{"formula": "Ta_Cu in a-Cu50Zr50", "case": "arithmetic mean over sites", "xc": "r2SCAN", "remark": "a learned potential made the glass", "Ta magnetic moment [Bohr magnetons]": 0, "separation of the tantalum atom from its closest neighbor [angstrom]": 2.54}